Calculated properties

DFT (r2SCAN) gives Sr$_{2}$RhPdGa$_{4}$ [#38] a width of hyperbolic range of 0.00 eV and a mean interband ε2 from 800 to 2500 nm of 34. r²SCAN+rVV10 predicts that AgPd$_{3}$Te$_{6}$ [#146] has a width of hyperbolic range of 0.00 eV and a mean interband ε2 from 800 to 2500 nm of 52. DFT (r2SCAN) predicts that Ca$_{2}$Pd$_{4}$BiSb$_{3}$ [#115] has a width of hyperbolic range of 0.00 eV and a mean interband ε2 from 800 to 2500 nm of 37. DFT (r2SCAN) predicts that Zr$_{2}$TaZn [#47] has a width of hyperbolic range of 0.00 eV and a mean interband ε2 from 800 to 2500 nm of 38.